DFT results

PmHCl2 (space group R3m) by optB86b-vdW (remark: 4f moments left out) → magnetic moment per atom 0.00 μB/atom
CdI2-type SiS$_2$ by HSE06+D3 → magnetic moment per atom 0.00 μB/atom
RhPBr$_2$ (space group P3m1) by HSE06+D3 → magnetic moment per atom 0.00 μB/atom
Rh$_4$In$_3$Ga (space group P4/mmm) by r2SCAN+rVV10 → magnetic moment per atom 0.00 μB/atom
GdTaB4 (space group Pbam) by r²SCAN (remark: the magnetic order is undecided) → magnetic moment per atom 1.16 μB/atom
beta-GaS (space group P63/mmc) by r2SCAN+D4 → magnetic moment per atom 0.00 μB/atom
MgZn$_3$O$_4$ (space group R3m) by r²SCAN → magnetic moment per atom 0.00 μB/atom
CsLaZnTe$_3$ (space group Cmcm) by r²SCAN → magnetic moment per atom 0.00 μB/atom
LaPd$_4$Te$_2$ (space group P4$_2$/mnm) by r²SCAN → magnetic moment per atom 0.00 μB/atom
La$_2$CdGe$_3$ (space group Pnma) by GGA-PBEsol → magnetic moment per atom 0.00 μB/atom
La4GeAsTe2 (space group P2/m) by r²SCAN → magnetic moment per atom 0.00 μB/atom
Rb$_2$PbO$_3$ (space group Cmc2$_1$) by r2SCAN+rVV10 → magnetic moment per atom 0.00 μB/atom